First-principles data

According to r2SCAN, between its own band edges, the N<sub>O</sub> defect in wurtzite zinc oxide has a r2SCAN-only donor ionization energy, measured down from the CBM of 1.23 eV, an acceptor transition level of the defect relative to the valence band maximum, from r2SCAN alone of 0.74 eV and a r2SCAN-only deepest defect level, measured from the nearer band edge of 0.50 eV.

At the r2SCAN, between its own band edges level, the O<sub>N</sub> defect in GaAl<sub>3</sub>N<sub>4</sub> (I-42m) shows a r2SCAN-only donor ionization energy, measured down from the CBM of 0.08 eV, an acceptor transition level of the defect relative to the valence band maximum, from r2SCAN alone of 3.97 eV and a r2SCAN-only deepest defect level, measured from the nearer band edge of 0.08 eV.